Computed values

Calculations on Rh(acac)(CO)2* on the Rh(111) surface (acac: acetylacetonate) with rev-vdW-DF2 (remark: this method missed its lab check on binding energies) yield a harmonic free energy of adsorption at 10 Pa (200 °C) of -1.79 eV, a harmonic free energy of adsorption at 10 Pa (300 °C) of -1.47 eV and a harmonic free energy of adsorption at 10 Pa (400 °C) of -1.16 eV. With rev-vdW-DF2, we obtain for Si2Cl6 adsorbed on Co/Si-terminated CoSi2(110) (remark: this method missed its lab check on binding energies) a harmonic free energy of adsorption at 10 Pa (200 °C) of 0.73 eV, a harmonic free energy of adsorption at 10 Pa (300 °C) of 0.99 eV and a harmonic free energy of adsorption at 10 Pa (400 °C) of 1.25 eV. Calculations on cyclo[CH2CH2CH2CHCH] adsorbed on Si-terminated TiSi(210) (axes b < c < a) with rev-vdW-DF2 (remark: this method missed its lab check on binding energies) yield a harmonic free energy of adsorption at 10 Pa (200 °C) of 0.42 eV, a harmonic free energy of adsorption at 10 Pa (300 °C) of 0.67 eV and a harmonic free energy of adsorption at 10 Pa (400 °C) of 0.92 eV. Calculations on NH3 on Al-terminated Al3Ta(110) with rev-vdW-DF2 (remark: this method missed its lab check on binding energies) yield a harmonic free energy of adsorption at 10 Pa (200 °C) of 0.22 eV, a harmonic free energy of adsorption at 10 Pa (300 °C) of 0.43 eV and a harmonic free energy of adsorption at 10 Pa (400 °C) of 0.64 eV.